{"formula": "OH-terminated α-cristobalite SiO2(101) bearing 4.9 single Si–OH groups per square nanometer", "case": "Si atom (in a molecule with no bond to the surface; bonded to O and 3 C) of intact adsorbed SiMe3(OMe), coverage 0.61 per nm²", "xc": "r2SCAN+rVV10", "bond distance R(Si–O) [angstrom]": 1.68, "bond distance R(Si–C) [angstrom]": 1.86, "height relative to the topmost heavy atom of the surface before adsorption [angstrom]": 2.3}
{"formula": "La2Ir3Ge5", "sg": "Ibam, No. 72", "case": "r2SCAN structure, axes c < a < b", "xc": "DFT-HSE06", "⟨vF⟩ [×10⁵ m/s]": 4.77}